First-principles data

## amorphous 2:3:1 indium-gallium-zinc oxide, O atom (bonded to 1 In, 1 Ga and 1 Zn at 1.83 to 2.18 Å), quenched structure 6, no defects
LAK on r2SCAN geometries results
remark: such values missed their lab check; a learned potential made the glass
C_Q (e²qQ/h) of ¹⁷O: 5.48 MHz

## bare (001) surface of C54-TiSi₂, S atom (bonded to 2 Si and Ti of the surface) of reacted SOCl2 (split into S (on Si and Ti), O (on Si and Ti) and 2 × Cl (on Ti)), 0.64 nm⁻² coverage
PBEsol ΔSCF on r2SCAN+rVV10 geometries results
remark: its lab check passed, but had no case like this; the thin slab distorts; the surface is metastable, as it has a lower form; other products may be lower
binding energy of the S 2p3/2 photoemission line (zero at the Fermi level, calibrated using one measured line): 162.23 eV